First-principles data

MgIrGe (112) surface in Pnma by DFT-r2SCAN => work function 4.35 eV
ThRu2B2 in Fddd, (111) surface by DFT-r2SCAN => work function 3.13 eV